DFT results

crystal	symmetry	theory	remark	result
rocksalt zirconium nitride	Fm-3m	WC	-	density of states within about 0.2 eV of the Fermi energy 0.334 states/eV per atom; Fermi velocity averaged over the Fermi surface 10.17 10⁵ m/s
Fe3Ru3Gd2Si4	P2/m	GGA-PBEsol	doubtful	ΔHf -0.64 eV/atom